DFT results

Within GGA-PBEsol, L12 PdAu3 in Pm-3m is found to have an electronic DOS in a window of about ±0.2 eV centered on the Fermi energy of 0.349 states/eV per atom.

rhombohedral NbBGe₂ in No. 160 was studied in PET-OMat-S (machine-learned potential), where its c11 equals 180.8 GPa, its c12 equals 84.86 GPa, its c13 equals 55.04 GPa, its c33 equals 138.4 GPa and its c44 equals -114.3 GPa.

ZrPdTe2S2 in P2/m was studied in r2SCAN meta-GGA, where its volume equals 24 Å³/atom.

Within r2SCAN meta-GGA, monoclinic Cd₅ZnSSe₅ in No. 8 (uniaxial [010] strain of +2.4%, laterally clamped) is found to have a mean nearest-neighbour distance of 2.570 Å, a shortest Zn–X distance (X in the first shell) of 2.465 Å and a distance from Zn to its farthest first-shell neighbor of 2.554 Å.

Within Stillinger-Weber (force field), CdHgSTe in P3m1 (+2% biaxial strain in the (0001) plane) (remark: without LO-TO splitting) is found to have a highest phonon wavenumber at q = 0 (without LO–TO splitting) of 317 cm-1.

Nb2TiCrN4 in P2/m was studied in GGA-PBE, where its volume equals 10 Å³/atom.

orthorhombic BaMnPbBi in No. 44 was studied in MACE-MPA-0 (machine-learned potential), where its volume equals 33 Å³/atom.

Within MACE-MPA-0 (machine-learned potential), cubic Ba₂PbTiO₆ in No. 225 (remark: without LO-TO splitting) is found to have a highest phonon wavenumber at q = 0 (without LO–TO splitting) of 691 cm-1.

orthorhombic CsPbClI₂ in No. 47 was studied in GGA-PBE, where its transverse wave speed c_T in a polycrystalline solid equals 0.952 km s⁻¹ and its elastic-constant Debye temperature T_D equals 89.36 K.

When unstrained PtSi (B31, Pnma) is measured, the band gap is 0 eV (a metal, no gap). Within rSCAN, orthorhombic platinum monosilicide (ε_[010] = +2%, uniaxial) is found to have a computed bandgap energy of 0.0 eV.

tetragonal InGaAl₂Sb₄ in No. 115 was studied in PET-OMat-S (machine-learned potential), where its formation energy equals -0.1 eV/atom.

ScAlB2N4 in Pm was studied in HSEsol, where its computed bandgap energy equals 3.3 eV.